Calculated properties

Interstitial Mn in diamond-cubic Ge in Fd-3m (at the measured lattice, charge +2, spin 5/2, about Td symmetry, nucleus: Ge with 4 Ge at 2.44 to 2.45 Å, 5.02 Å from the atom with the most spin, mean of 4 alike) was studied in PBEsol on HSE06 geometries, where its ∫(ρ↑ − ρ↓) dV over the atom's Voronoi cell equals 0.022 electrons.